Simulation summary

Q: What does revPBE give for NiSb3 (Im-3)?
A: The DOS near EF (about ±0.4 eV) is 0.520 states/eV per atom.

Q: What does optB88-vdW give for trigonal titanium tantalum niobium carbide Ti2Ta3Nb3C4 (P3m1, No. 156) (ε_[0001] = -1%, uniaxial)?
A: The DOS near EF (about ±0.4 eV) is 0.578 states/eV per atom, the strain energy is 1.448 meV/atom and the σ (uniaxial, tension positive) is -3.744 GPa.

Q: What does r²SCAN+D3(BJ) give for Al2NAs (P3m1) (on the lattice of Al2NP)?
A: The DOS near EF (about ±0.4 eV) is 0.198 states/eV per atom.

Q: What does r2SCAN give for trigonal hafnium zirconium niobium nitride HfZrNbN3 (P3m1, No. 156)?
A: The DOS near EF (about ±0.4 eV) is 0.371 states/eV per atom.

Task: estimate the PBE+rVV10L result for monoclinic cobalt nickel silicide Co3NiSi4 (P2_1, No. 4) (remark: doubtful: the average over energy may be far from the value at the Fermi level itself, and can even change the other way).
Answer: DOS near EF (about ±0.4 eV) 0.371 states/eV per atom

Task: estimate the PBE result for SrCaNi5Zn5 (Cmm2).
Answer: DOS near EF (about ±0.4 eV) 0.580 states/eV per atom

Task: estimate the optB86b-vdW result for delta3-molybdenum mononitride ((0001) in-plane biaxial strain of +1.6%, no out-of-plane cell relaxation).
Answer: DOS near EF (about ±0.4 eV) 0.388 states/eV per atom

Task: estimate the LDA result for orthorhombic tin copper oxide Sn2CuO3 (Cmm2, No. 35).
Answer: DOS near EF (about ±0.4 eV) 0.248 states/eV per atom

Q: What does PW91 give for monoclinic intermetallic RuCoCu4Al6 (P2/m, No. 10)?
A: The DOS near EF (about ±0.4 eV) is 0.442 states/eV per atom.

Q: What does PBE+D3(BJ) give for tetragonal gold indium tin antimonide Au9InSnSb (P4mm, No. 99)?
A: The DOS near EF (about ±0.4 eV) is 0.341 states/eV per atom.

Q: What does PW91 give for tetragonal intermetallic NiTi (I4/mmm, No. 139)?
A: The DOS near EF (about ±0.4 eV) is 1.155 states/eV per atom, the near-EF spin polarization is -2.13 % and the largest local spin magnetic moment μ_spin is 0.427 μ_B.

Q: What does PBEsol give for monoclinic FeTaO2Se2 (P2/m, No. 10) (ε_[001] = -0.75%, uniaxial)?
A: The DOS near EF (about ±0.4 eV) is 0.522 states/eV per atom, the largest local spin magnetic moment μ_spin is 3.075 μ_B, the strain energy is 0.291 meV/atom and the σ (uniaxial, tension positive) is -0.730 GPa.